First-principles data

We ran DD-PBE0 on HSE06 geometries on the Pt-N pair (Pt<sub>Si</sub>–N<sub>Si</sub>) in Si (charge 0, spin 1/2, about C1 symmetry, nucleus: Si with 4 Si at 2.35 to 2.37 Å, 5.96 Å from the atom with the most spin) (remark: this charge is never the stable one; the isotropic part lacks core polarization) and found that its isotropic ²⁹Si hyperfine parameter A<sub>iso</sub> is -23.8 MHz and its axial component b of the ²⁹Si hyperfine tensor (A∥ = a + 2b) is -3.36 MHz.
We ran PBEsol on HSE06 geometries on the vacancy-F pair (V<sub>C</sub>–F<sub>C</sub>) in 4H-SiC (P6<sub>3</sub>mc) (4H polytype, charge +2, spin 1/2, on the quasi-cubic site of C and the quasi-cubic site of C, about C1 symmetry, nucleus: Si with 4 C at 1.88 to 1.89 Å, 6.26 Å from the atom with the most spin) (remark: the isotropic part lacks core polarization) and found that its isotropic ²⁹Si hyperfine parameter A<sub>iso</sub> is -14.9 MHz and its axial component b of the ²⁹Si hyperfine tensor (A∥ = a + 2b) is -2.24 MHz.
When Si on N's site next to a vacancy of N in β-Si3N4 (P63/m) (charge -1, spin 1/2, on the N site with 3 Si at a mean 1.74 Å and the N site with 3 Si at a mean 1.74 Å, about C1 symmetry, nucleus: Si with 3 Si at 2.17 to 2.21 Å, part of the defect, 2.54 Å from the atom with the most spin) is calculated with r2SCAN on HSE06 geometries (remark: this charge is never the stable one; the isotropic part lacks core polarization), the isotropic ²⁹Si hyperfine parameter A<sub>iso</sub> is -145 MHz and the axial component b of the ²⁹Si hyperfine tensor (A∥ = a + 2b) is 5.85 MHz.